Simulation summary

| Compound | Space group | System | Functional | Result |
|---|---|---|---|---|
| orthorhombic scandium aluminum phosphide (Sc2AlP3) | C222 | - | PBEsol | direction-averaged hole mass mh (harmonic mean) 1.698 m₀ |
| BeZnS2 | I-42d | Ga substituting for Zn, 1 in 8 | PBEsol | computed max. energy gap near EF 2.188 eV; computed energy gap between occupied and unoccupied states 0.000 eV |